Simulation summary

SnAgCoGe2 (space group P2_1)
functional: r2SCAN
theoretical density: 7.13 g cm⁻³
energy relative to competing phases: 97 meV per atom
atomisation energy per atom: 3.67 eV atom⁻¹
N(EF): 0.17 per eV per atom

AlRhZrO5 (space group Pca21)
functional: r2SCAN
theoretical density: 5.55 g cm⁻³
energy relative to competing phases: 93 meV per atom
atomisation energy per atom: 6.25 eV atom⁻¹

Co4Nb5Ge (space group R3m)
functional: r2SCAN
theoretical density: 8.65 g cm⁻³
energy relative to competing phases: 214 meV per atom
atomisation energy per atom: 5.52 eV atom⁻¹
N(EF): 0.48 per eV per atom

ZnGeAs2 (space group F-43m)
functional: r²SCAN+rVV10
theoretical density: 5.31 g cm⁻³
energy relative to competing phases: 83 meV per atom
atomisation energy per atom: 3.10 eV atom⁻¹
N(EF): 0.19 per eV per atom
experiment: ZnGeAs2 (chalcopyrite, I-42d): density = 5.325 g/cm³ (298 K, X-ray)

Mn6MoSc2 (space group I4_1/amd)
functional: r2SCAN
theoretical density: 6.03 g cm⁻³
energy relative to competing phases: 94 meV per atom
atomisation energy per atom: 3.68 eV atom⁻¹
N(EF): 0.94 per eV per atom

Zn3Co2Sb4 (space group C2/m)
functional: r²SCAN+rVV10
theoretical density: 7.31 g cm⁻³
energy relative to competing phases: 204 meV per atom
atomisation energy per atom: 2.83 eV atom⁻¹
N(EF): 0.24 per eV per atom

HgAuSrNaAs2 (space group P2_1/m)
functional: r²SCAN+rVV10
theoretical density: 7.66 g cm⁻³
energy relative to competing phases: 20 meV per atom
atomisation energy per atom: 2.97 eV atom⁻¹
N(EF): 0.03 per eV per atom

Co6TiSc (space group Fm-3m)
functional: r2SCAN
theoretical density: 7.61 g cm⁻³
energy relative to competing phases: 124 meV per atom
atomisation energy per atom: 4.72 eV atom⁻¹
N(EF): 0.49 per eV per atom